Simulation summary

| Formula | Symmetry | Case | Method | N(E) within ~0.4 eV of EF [states/eV per atom] |
|---|---|---|---|---|
| ordered W0.5Mo0.5Al5 | P312 | Pb-on-Al substitution (site 2 of 5), sublattice concentration 1/30 | DFT (PBE) | 0.212 |
| A15 W | - | - | DFT (PBE) | 0.442 |